{"compound": "methylated amorphous SiO2 (a model of SiOCH), with 2.8 Si-CH3 and 1.4 OH per nm²", "system": "reaction O-[C5H10F3Si]* + Ru(EtCp)2 → O-Ru(EtCp)* + [C5H10F3Si]EtCp (Ru(EtCp)2 = bis(ethylcyclopentadienyl)ruthenium) at a full inhibitor layer of (dimethylamino)dimethyl(3,3,3-trifluoropropyl)silane (bound by SiMe2(C2H4CF3)(NMe2) + H* → SiC5H10F3* + C2H7N; 0.7 per nm²), 1.45 nm² cell, gas at 10 Pa", "method": "transition-state theory on r2SCAN+rVV10", "remark": "not checked against measurements; a higher saddle may lie on the way; from a constrained structure, not a true saddle; one patch of a glass that a learned potential made; the slab may have a lower form; with estimated vibrations", "log10(A / s⁻¹) for the reaction from the adsorbed state at 250 °C": 13.2, "log10(k/s⁻¹) from the adsorbed state at 250 °C": -19.0}
{"compound": "W (110), bare", "system": "reaction [C4H11O3P]* + Ru(tmm)(CO)3 → [C4H11O3P]Ru(tmm)(CO)2* + CO (Ru(tmm)(CO)3 = tricarbonyl(trimethylenemethane)ruthenium) at a full inhibitor layer of butylphosphonic acid (bound by BuPO3H2 → PC4H10O3* + ½ H2; 5.4 per nm²), 10 Pa gas pressure, 1.48 nm² cell", "method": "transition-state theory on r2SCAN+rVV10", "remark": "not checked against measurements; from a constrained structure, not a true saddle; with estimated vibrations", "log10(A / s⁻¹) for the reaction from the adsorbed state at 250 °C": 10.3, "log10(k/s⁻¹) from the adsorbed state at 250 °C": -51.0}
{"compound": "bare TiN(100) slab", "system": "reaction Ru(chd)(CO)3 → Ru(chd)(CO)2* + CO* (Ru(chd)(CO)3 = tricarbonyl(1,3-cyclohexadiene)ruthenium) at a full inhibitor layer of butylphosphonic acid (bound by BuPO3H2 → PC4H10O3* + ½ H2; 5.6 per nm²), 10 Pa gas pressure, 1.78 nm² cell", "method": "transition-state theory on r2SCAN+rVV10", "remark": "not checked against measurements; a surface atom is drawn up, over an unknown barrier; from a constrained structure, not a true saddle; its electronic state is in doubt; with estimated vibrations", "log10(A / s⁻¹) for the reaction from the adsorbed state at 250 °C": 11.3, "log10(k/s⁻¹) from the adsorbed state at 250 °C": -72.2}
{"compound": "amorphous Al2O3 with 7.2 OH/nm²", "system": "reaction Mo(MeCp)(CO)2(NO) → Mo(MeCp)(CO)(NO)* + CO (Mo(MeCp)(CO)2(NO) = dicarbonyl(methylcyclopentadienyl)(nitrosyl)molybdenum) at a full inhibitor layer of (dimethylamino)trimethylsilane (bound by SiMe3(NMe2) + H* → SiC3H9* + C2H7N; 2.7 per nm²), 10 Pa gas pressure, 1.11 nm² cell", "method": "transition-state theory on r2SCAN+rVV10", "remark": "not checked against measurements; an unconfirmed saddle; one patch of a glass that a learned potential made; the slab has a lower form; with estimated vibrations", "log10(A / s⁻¹) for the reaction from the adsorbed state at 250 °C": 11.3, "log10(k/s⁻¹) from the adsorbed state at 250 °C": -13.9}
{"compound": "bare Ru(0001)", "system": "reaction [C6H17N2Si]* + RuCpEt(CO)2 → [C6H17N2Si]Ru(C5H5)Et(CO)* + CO (RuCpEt(CO)2 = dicarbonyl(cyclopentadienyl)(ethyl)ruthenium) at a full inhibitor layer of bis(dimethylamino)dimethylsilane (bound by SiMe2(NMe2)2 → SiC6H17N2* + ½ H2; 1.9 per nm²), 1.57 nm² cell, gas at 10 Pa", "method": "transition-state theory on r2SCAN+rVV10", "remark": "not checked against measurements; an unconfirmed saddle; with estimated vibrations", "log10(A / s⁻¹) for the reaction from the adsorbed state at 250 °C": 11.1, "log10(k/s⁻¹) from the adsorbed state at 250 °C": -11.0}
{"compound": "Mo (110), bare", "system": "reaction MoCl5 → MoCl4* + Cl* at a full inhibitor layer of methanesulfonic acid (bound by MeSO3H → CH3SO3* + ½ H2; 5.9 per nm²), less one molecule per cell,, 10 Pa gas pressure, 1.54 nm² cell", "method": "transition-state theory on r2SCAN+rVV10", "remark": "not checked against measurements; a higher saddle may lie on the way; an unconfirmed saddle; each molecule is taken to wait as the bound ion; the adsorbed precursor is ionized, so this holds only at about one per cell; the reference layer relaxed to a lower form; with estimated vibrations", "log10(A / s⁻¹) for the reaction from the adsorbed state at 400 °C": 12.0, "log10(k/s⁻¹) from the adsorbed state at 400 °C": -4.2}